Computed values

We ran SevenNet-l3i5 (machine-learned potential) on Cu$_{5}$Ni$_{2}$ (No. 15) and found that its bulk modulus is 163 GPa.
When Mo$_{3}$Ru$_{5}$ (No. 123) is calculated with HSE06 (remark: doubtful: the cell is unstable against strain in DFT), the bulk modulus is 288 GPa.
We ran MACE-MPA-0 (machine-learned potential) on Al$_{3}$Mn$_{3}$SiGe$_{2}$ (No. 38) and found that its bulk modulus is 122 GPa.
When TiCaSeO$_{6}$ (No. 162) is calculated with SevenNet-0 (machine-learned potential), the bulk modulus is 81 GPa.
When Sn$_{2}$Ta (No. 180) is calculated with PET-OMAD-S (machine-learned potential), the bulk modulus is 128 GPa.
When BiCuSr (No. 187) is calculated with r2SCAN, the bulk modulus is 47 GPa.
We ran PBEsol on Na3Zn (Fm-3m) and found that its bulk modulus is 13 GPa.
When HfAu4 (I4/mmm) is calculated with SevenNet-l3i5 (machine-learned potential), the bulk modulus is 124 GPa.
When Al$_{2}$Co$_{3}$B$_{2}$ (No. 65) is calculated with r2SCAN, the bulk modulus is 207 GPa.
When Ta2CrMn (Fm-3m) is calculated with HSE06, the bulk modulus is 244 GPa.
We ran EAM (force field) on FeCo$_{3}$ (No. 194) and found that its bulk modulus is 171 GPa.
We ran HSE06 on Mo$_{2}$Ba$_{3}$O$_{9}$ (No. 166) and found that its bulk modulus is 96 GPa.
We ran r2SCAN on Na₂ScSbTe₄ (P2/m, #10) and found that its bulk modulus is 33 GPa.
When Co$_{7}$Al$_{2}$Ru$_{3}$ (No. 156) is calculated with PET-OMat-S (machine-learned potential), the bulk modulus is 186 GPa.
We ran r2SCAN on Pb$_{7}$Nb$_{10}$ (No. 162) and found that its bulk modulus is 111 GPa.
We ran PBEsol on AlLiC$_{4}$N$_{4}$ (No. 215) and found that its bulk modulus is 25 GPa.
When WAs (No. 62) is calculated with PBEsol, the bulk modulus is 205 GPa.
We ran PET-OMat-S (machine-learned potential) on HfAg4Zn (F-43m) and found that its bulk modulus is 92 GPa.
We ran r2SCAN on AlRbSbH (No. 186) and found that its bulk modulus is 29 GPa.
We ran Stillinger-Weber (force field) on Cd2ZnSe3 (P3m1) and found that its bulk modulus is 58 GPa.
We ran PET-MAD-S 1.6 (machine-learned potential) on GaB$_{4}$N$_{3}$P$_{2}$ (No. 160) and found that its bulk modulus is 219 GPa.
When Al$_{2}$CrNb$_{3}$C$_{2}$ (No. 156) is calculated with r2SCAN, the bulk modulus is 187 GPa.
When NiMn$_{2}$Si (No. 139) is calculated with PBEsol, the bulk modulus is 230 GPa.
When Zn$_{2}$HgMgS$_{3}$Se (No. 8) is calculated with PET-OMat-S (machine-learned potential), the bulk modulus is 57 GPa.